Simulation summary

Q: What does HISS give for a Si dangling bond (backed by two Si and one Ge, a centre of the Pb family) near the interface of SiO$_2$/Si$_{0.5}$Ge$_{0.5}$(001) strained to Si (0.9 Å into the Si0.5Ge0.5 from interface 1, total charge +1, reaction: Si-H + H in a bond of the channel → bare Si + H2) (remark: one path at one site in one model; the same calculation in HSE06 missed its lab check)?
A: The relative IS energy (reference: neutral dangling bond alone + H$_2$ gas + hole at E$_v$ of Si$_{0.5}$Ge$_{0.5}$) is -0.38 eV, the transition-state energy relative to an isolated neutral dangling bond, gas-phase H$_2$ and a hole at the valence-band maximum of Si$_{0.5}$Ge$_{0.5}$ is 1.22 eV and the final-state energy relative to the isolated neutral dangling bond, gas-phase H$_2$ and a hole at the Si$_{0.5}$Ge$_{0.5}$ VBM is 0.37 eV.